First-principles data

atomic C on the Si-terminated ZrSi2(021) surface, axes c < a < b, 1.6 C atoms/nm², most stable site | rev-vdW-DF2 | vertical position of C above the clean surface's outermost atoms: 0.11 Å | distance between C and the closest Si atom: 1.80 Å | distance between C and the closest Zr atom: 2.35 Å | AIM atomic charge q_C: -2.16 e
atomic C on the ferromagnetic Co(0001) surface, 2.1 C atoms/nm², most stable site | rev-vdW-DF2 | vertical position of C above the clean surface's outermost atoms: 1.01 Å | distance between C and the closest Co atom: 1.78 Å | AIM atomic charge q_C: -0.57 e | slab magnetic moment change: -2.0 μB
interstitial C in the subsurface of Al-terminated NiAl(100), 1.5 C atoms/nm², most stable site up to 2.15 Å deep | rev-vdW-DF2 (remark: a host atom moved far off its site; metastable, as a structure with a displaced host atom lies lower) | vertical position of C above the clean surface's outermost atoms: -0.78 Å | distance between C and the closest Ni atom: 1.98 Å | distance between C and the closest Al atom: 2.01 Å | AIM atomic charge q_C: -1.55 e